Calculations on the point defect Co_{Ni} (site 2 of 3) in intermetallic MgHf2Ni9 (#12) (1-in-27 replacement) with DFT (PBEsol) yield a lattice constant a of 8.247 Å, a lattice constant b of 4.761 Å, a lattice constant c of 8.238 Å, a mean distance from the doped site to its 6 nearest neighbours of 2.402 Å and a change in volume per atom of 0.058 %. Calculations on the (100) surface of HfWSi (Pnma) (13.8 Å film) with r2SCAN meta-GGA yield a density of states within about 0.2 eV of the Fermi level of 0.481 states/eV per atom. Calculations on the (110) face of tetragonal AgInSe2 (6.4 Å thick film) with SCAN yield an ionization energy of 5.9 eV. With HSE06 hybrid DFT, we obtain for AlGa5N5P (#1) a median energy of the optical transitions of 8.107 eV and an energy of mixing from Al6N5P and Ga6N5P in the R3 structure of 3.422 meV/atom. With DFT (PBEsol), we obtain for the neutral point defect V_{Zn} (site 3 of 3) in magnesium cadmium zinc telluride MgCd2Zn3Te6 (#25) (calculated in a cell of 24 atoms) (remark: doubtful) a computed widest gap near the Fermi level of 1.022 eV. Calculations on Rb2MoO2S2 (#15) with HSE06 hybrid DFT yield a lattice constant a of 11.91 Å, a lattice constant b of 7.352 Å and a lattice constant c of 10.35 Å. With r2SCAN+rVV10+SOC, we obtain for the (110) face of intermetallic ScPtAgZn (#216) (4.5 Å thick film) a work function of 3.9 eV. With SG4, we obtain for a (100) film of intermetallic LuZnSn2 (≈8-Å-thick layer) (remark: doubtful) a density of states within about 0.2 eV of the Fermi level of 0.615 states/eV per atom.